Calculated properties

r2SCAN with half a core hole gives an O atom (of a hydroxyl; neighbours Ga at 1.94 Å (which has 5 O), In at 2.29 Å (6 O), In at 2.62 Å (6 O); H at 0.972 Å; 0.97 Å from the defect) at interstitial H (charge +1; as a hydroxyl; nearest metals Ga at 2.5 Å, In at 2.7 Å, Ga at 2.9 Å, In at 3.1 Å and Zn at 3.1 Å) in melt-quenched amorphous InGaZnO4 (quench rate 3 K/ps) (remark: such values missed their lab check; a learned potential made the glass) a shift in the O K-edge absorption threshold with respect to the same atom without the defect of 2.14 eV and a shift in the center of gravity of the O K-edge absorption relative to the same atom without the defect of 1.23 eV.